{"compound": "CdMgS2", "space_group": "P3m1", "method": "PET-OMat-S (machine-learned potential)", "formation enthalpy [eV atom⁻¹]": -1.0}
{"compound": "α-Sn", "space_group": "Fd-3m", "system": "-1.5% uniaxial strain along [111]", "method": "GGA-PBEsol", "electronic DOS in a window of about ±0.2 eV centered on the Fermi energy [states/eV per atom]": 0.064, "strain-induced change in total energy [meV per atom]": 1.574, "uniaxial stress (tension positive) [GPa]": -0.921}